DFT results

formula & space group & case & theory & lowest Γ-point phonon frequency excluding acoustic modes (imaginary reported as negative) [cm-1] \\
\hline
MgZnO$_2$ & P3m1 & (0001) biaxial strain, ε = +0.5% & rigid-ion Morse (force field) & 140.1 \\